Within HSE06, KLi2As in R-3m is found to have a calculated band-gap energy of 1.1 eV.

Within GGA-PBE, CrMnNa3S5 in C2/m is found to have a calculated band-gap energy of 0.6 eV.

Mn2NaO4 in C2/m was studied in r²SCAN, where its calculated band-gap energy equals 0.6 eV.

Within HSE06, BaBeO2 in Fd-3m is found to have a calculated band-gap energy of 3.9 eV.

Within GGA-PBE, LiSe2Tl in I-42d is found to have a calculated band-gap energy of 0.8 eV.

Within HSE06, CuNaS in Cmme is found to have a calculated band-gap energy of 2.5 eV.

HLiO in P3_112 was studied in optB86b-vdW, where its calculated band-gap energy equals 4.7 eV.

Within r²SCAN, PmH3 in Fm-3m (remark: 4f levels left out) is found to have a calculated band-gap energy of 0.0 eV.

Within an optimally tuned hybrid with spin-orbit coupling, F5TlZr in P2_1/c is found to have a calculated band-gap energy of 7.8 eV.

In experiments on SZr (NaCl type, Fm-3m), the band gap is 0 eV (a metal, no gap). WC-type SZr was studied in r²SCAN, where its calculated band-gap energy equals 0.0 eV.

Within r2SCANh, HfO6Ti2 in C2/m is found to have a calculated band-gap energy of 3.9 eV.

AsKMg in P4/nmm was studied in r²SCAN, where its calculated band-gap energy equals 1.8 eV.